monoclinic In2Se2S (space group C2/m, no. 12), H interstitial defect | DD-RSH-CAM (remark: The perfect crystal gains by a distortion that a defect or a carrier set off in another calculation, so it is probably unstable at 0 K, and these numbers are for the undistorted form) | E(+1/-1) - E_VBM 2.10 eV | E_CBM - E(+1/-1) 0.26 eV